Relaxed structures from a DFT study of the gas-phase ligand exchange SiH(N(CH3)2)3 + BH3 → SiH2(N(CH3)2)2 + BH2N(CH3)2

They can include metastable forms and fragments. Learned potentials proposed many of the starting structures.

The reactants' complex (1 B, 6 C, 22 H, 3 N and 1 Si atoms, singlet), relaxed in ωB97X-D3(BJ):
33
pbc="F F F"
C 1.345 -1.706 1.308
H 1.742 -1.996 2.298
H 1.209 -2.616 0.699
H 2.098 -1.079 0.81
N 0.101 -0.97 1.464
C -0.935 -1.715 2.152
H -0.577 -2.047 3.142
H -1.821 -1.081 2.314
H -1.248 -2.613 1.585
Si -0.252 0.393 0.515
H -1.325 1.142 1.219
N -1.035 -0.029 -1.081
C -2.448 -0.401 -0.833
H -2.877 -0.786 -1.769
H -2.49 -1.2 -0.084
H -3.028 0.467 -0.482
C -1.005 1.114 -2.019
H -1.425 2.019 -1.55
H -1.59 0.853 -2.912
H 0.027 1.313 -2.326
N 1.056 1.453 0.256
C 1.34 2.411 1.315
H 1.555 3.408 0.889
H 2.213 2.106 1.923
H 0.478 2.514 1.992
C 2.156 1.323 -0.683
H 2.325 2.277 -1.216
H 3.098 1.061 -0.165
H 1.952 0.539 -1.422
B -0.279 -1.331 -1.73
H -0.559 -2.284 -1.028
H 0.917 -1.101 -1.72
H -0.718 -1.437 -2.862
